DFT results

Task: estimate the HSE06 with spin–orbit coupling result for Sc₂SiS [R3̄m].
Answer: intrinsic S at T = 300 K (DOS scattering model) -10 uV/K, intrinsic S at T = 600 K (DOS scattering model) -21 uV/K and intrinsic S at T = 900 K (DOS scattering model) -30 uV/K

Q: What does r²SCAN with spin–orbit coupling give for Y₄N₂SeS₂ [C2/m]?
A: The intrinsic S at T = 900 K (DOS scattering model) is 306 uV/K.

Q: What does HSE06 with spin–orbit coupling give for Ag₂CdSiTe₄ [I4̄2m]?
A: The intrinsic S at T = 600 K (DOS scattering model) is -753 uV/K and the intrinsic S at T = 900 K (DOS scattering model) is -504 uV/K.

Q: What does r²SCAN with spin–orbit coupling give for marcasite-type RuAs₂ (remark: The undoped crystal's own electrons and holes change the coefficient by 10 μV/K or more up to 10¹⁸ per cm³ at 600 K and up to 10²⁰ at 900 K, and the second set's often at heavier doping and lower temperature too. Those values hang on the gap, and on giving electrons and holes the same relaxation time. r2SCAN usually makes a gap too narrow. HSE06 gives these bands a gap of 0.97 eV)?
A: The intrinsic S at T = 300 K (DOS scattering model) is 422 uV/K, the intrinsic S at T = 600 K (DOS scattering model) is -81 uV/K and the intrinsic S at T = 900 K (DOS scattering model) is -169 uV/K.